1. triclinic In2 S1 Se3 Zn1 (space group P1): r2SCAN+rVV10 and r2SCAN (remark: signs depend on the cell's orientation) d21 coefficient -0.9 pC/N, d22 coefficient 1.1 pC/N, d23 coefficient -0.2 pC/N, d24 coefficient -3.0 pC/N, d25 coefficient 7.2 pC/N, d26 coefficient 0.0 pC/N
2. Fe(CO3)(O2) (space group P1): r2SCAN+U+rVV10 and HSE06 (remark: signs depend on the cell's orientation) d21 coefficient 3.3 pC/N, d22 coefficient 4.2 pC/N, d23 coefficient -5.6 pC/N, d24 coefficient 9.9 pC/N, d25 coefficient -0.7 pC/N, d26 coefficient -6.5 pC/N
3. HfOS (space group P213): DFT (r2SCAN) (remark: signs depend on the cell's orientation) d14 coefficient -9.4 pC/N
4. triclinic Bi2 O5 S1 (space group P1): DFT (r2SCAN) (remark: signs depend on the cell's orientation) d21 coefficient 5.5 pC/N, d22 coefficient 43.1 pC/N, d23 coefficient -11.9 pC/N, d24 coefficient 6.7 pC/N, d25 coefficient 1.2 pC/N, d26 coefficient -15.6 pC/N
5. orthorhombic As1 P1 Ru1 (space group Pmn2₁): DFT (r2SCAN) (remark: signs depend on the cell's orientation) d15 coefficient -1.2 pC/N, d24 coefficient 0.0 pC/N, d31 coefficient -0.4 pC/N, d32 coefficient -0.3 pC/N, d33 coefficient 0.2 pC/N
6. hexagonal tungsten diselenide (WSe₂) (space group P6₃mc): r2SCAN+rVV10 and r2SCAN (remark: signs depend on the cell's orientation) d15 coefficient -1.1 pC/N, d31 coefficient 0.0 pC/N, d33 coefficient -0.9 pC/N
7. orthorhombic silver aluminum sulfide (AgAlS₂) (space group Pna2₁): DFT (r2SCAN) (remark: signs depend on the cell's orientation) d15 coefficient 9.4 pC/N, d24 coefficient 8.5 pC/N, d31 coefficient 3.7 pC/N, d32 coefficient 2.8 pC/N, d33 coefficient -5.7 pC/N
8. triclinic Ga2 Mn1 S1 Te3 (space group P1): r2SCAN+rVV10 and PBEsol+U (remark: signs depend on the cell's orientation) d11 coefficient 1.5 pC/N, d12 coefficient -0.7 pC/N, d13 coefficient 0.2 pC/N, d14 coefficient 1.1 pC/N, d15 coefficient 1.9 pC/N, d16 coefficient -1.0 pC/N
9. MnTaWO6 (space group P42nm): r2SCAN+U and HSE06 (remark: signs depend on the cell's orientation) d15 coefficient 2.3 pC/N, d31 coefficient -2.0 pC/N, d33 coefficient 1.3 pC/N
10. rhombohedral Hg1 Mg4 S5 (space group R3m): DFT (r2SCAN) (remark: signs depend on the cell's orientation) d15 coefficient 4.0 pC/N, d22 coefficient 6.6 pC/N, d31 coefficient 3.4 pC/N, d33 coefficient -6.8 pC/N
11. monoclinic Fe1 Li1 O4 Si1 (space group Pc): r2SCAN+U and HSE06 (remark: signs depend on the cell's orientation) d31 coefficient 1.0 pC/N, d32 coefficient -0.8 pC/N, d33 coefficient 0.1 pC/N, d35 coefficient 4.2 pC/N
12. Ag2MgSiTe4 (space group I-42m): r2SCAN+rVV10 and r2SCAN (remark: signs depend on the cell's orientation) d14 coefficient -4.8 pC/N, d36 coefficient -7.8 pC/N